First-principles data

crystal	system	functional	remark	ionization energy shift with respect to the bare film (referenced to the bulk band edge, average of both faces) [eV]
vacuum-separated ZrO₂ (011) slab containing 8 cation planes and constructed from the non-centrosymmetric orthorhombic structure (space group Pca2_1)	polar axis along c, 1 H₂O adsorbed on each surface per 38 Å² cell	r²SCAN+rVV10	not checked against measurements; the bare film is only metastable; it may have no barrier to the lower form; sensitive to the arrangement of H; only metastable	0.70
vacuum-separated Hf₀.₅Zr₀.₅O₂ (100) slab containing 6 cation planes and constructed from the non-centrosymmetric orthorhombic structure (space group Pca2_1)	spontaneous polarization along c, Hf/Zr/Hf/Zr plane sequence, top and bottom surfaces each with 2 HCl added per 26 Å²	HSE06 on r²SCAN+rVV10 geometries	not checked against measurements; the bare film is only metastable; sensitive to the arrangement of H	0.94
vacuum-separated HfO₂ (100) slab containing 6 cation planes and constructed from the non-centrosymmetric orthorhombic structure (space group Pca2_1)	polar axis along c, 2 HF adsorbed on each surface per 25 Å² cell	HSE06 on r²SCAN+rVV10 geometries	not checked against measurements; the bare film is only metastable; sensitive to the arrangement of H	-0.39